DFT (r2SCAN) run on Ag2CdSiSe2S2 in Fmm2, (010) surface, ending in half a plane of Ag over Se finished: Ag surface-atom displacement along the outward normal, referenced to the slab center = -0.81 Å
hybrid DFT (HSE06) run on magnesium scandium sulfide thiospinel, H interstitial defect finished: E(+1/-1) - E_VBM = 2.22 eV, E_CBM - E(+1/-1) = 0.42 eV
DFT (r2SCAN) run on (111) perovskite-type BRh3Sm surface, top layer half a plane of B, then SmRh3 finished: E_surf = 2.13 J/m²
r2SCAN+U+rVV10 run on In2VBr5 in Fmm2 finished: bulk interlayer spacing = 4.91 Å, minimum interlayer atom–atom distance = 3.40 Å
hybrid DFT (HSE06) run on Cs2Li3GaO4 in Ibam, (001) surface, ending in half a plane of Cs over 2 O, from the bulk band edges finished: ionisation energy = 3.01 eV
DFT (r2SCAN) run on Hf0.25Y0.75IrGe in Pnma, random alloy finished: formation energy per atom = -0.97 eV atom⁻¹
hybrid DFT (HSE06) run on Mg3Si4O10(O2) in Cc finished: calculated monolayer band gap = 5.67 eV
hybrid DFT (HSE06) run on (11-20) GaNi2O6Sb surface in R3, top layer O, then O, O and Ni2GaSb, from the bulk band edges finished: ionisation energy = 8.41 eV